Hg3Zn2Se2Te3 (Imm2) | SevenNet-0 (machine-learned potential) | formation energy -0.35 eV/atom
HfCu<sub>3</sub>Se<sub>3</sub>S (R3m) | r2SCAN+SOC | formation energy -0.65 eV/atom
PdAg2F6 (P-31m) | vdW-DF3-opt1 | formation energy -1.28 eV/atom
MoIr<sub>3</sub> (P6<sub>3</sub>/mmc) | GGA-PBEsol | formation energy -0.35 eV/atom
SrScAgSe<sub>3</sub> (Cmcm) | r2SCAN+D3(BJ)-ATM | formation energy -1.63 eV/atom
ordered LiIn<sub>0.5</sub>Al<sub>0.5</sub>SSe (C2) | r²SCAN | formation energy -1.24 eV/atom
LaCoBN (P4/nmm) | mBEEF (remark: doubtful: it includes the strain energy of another functional's geometry) | formation energy -0.97 eV/atom
Rb<sub>2</sub>CP<sub>2</sub> (C2/m) | optB86b-vdW | formation energy -0.20 eV/atom
Sc<sub>3</sub>LiIn<sub>3</sub>Si<sub>2</sub> (P-62m) | AM05 | formation energy -0.47 eV/atom
CaAuPtGe2 (I-4m2) | BLYP | formation energy -0.55 eV/atom
AlSiP (P3m1) | MS2 | formation energy -0.46 eV/atom
LiGaSe<sub>2</sub> (lithium gallium selenide) (P-4m2) | GGA-PBEsol | formation energy -0.86 eV/atom
In3Ga5As8 (R3m) | PET-OMAD-S (machine-learned potential) | formation energy -0.24 eV/atom
Ga4PAs2Sb (P-4m2) | HSE | formation energy -0.39 eV/atom
SrPbCu4O4 (I-4m2) | r²SCAN | formation energy -1.12 eV/atom
AlSiTe<sub>3</sub> (P-31m) | r2SCAN+rVV10 | formation energy -0.33 eV/atom
LaAuAgGe<sub>2</sub> (I-4m2) | HSE (remark: doubtful: it includes the strain energy of another functional's geometry) | formation energy -0.61 eV/atom
LuNbSe<sub>4</sub> (C2/c) | LDA (remark: doubtful: it includes the strain energy of another functional's geometry) | formation energy -1.02 eV/atom
Ca<sub>4</sub>La<sub>4</sub>IrRu (I4/mmm) | GGA-PBEsol | formation energy -0.17 eV/atom
ordered Sr<sub>2</sub>OI<sub>1.5</sub>Br<sub>0.5</sub> (Cm) | r2SCAN+D3(BJ) (remark: doubtful: it includes the strain energy of another functional's geometry) | formation energy -2.64 eV/atom
BaNiZnAl<sub>2</sub> (I4mm) | GGA-PBEsol | formation energy -0.24 eV/atom
ZrMoS<sub>4</sub> (Cm) | optB86b-vdW | formation energy -1.19 eV/atom
ordered BaZr<sub>0.5</sub>Ti<sub>0.5</sub>O<sub>3</sub> (Fm-3m) | r²SCAN | formation energy -3.51 eV/atom
LaNbSi<sub>3</sub> (P6<sub>3</sub>/mmc) | GGA-PBEsol | formation energy -0.70 eV/atom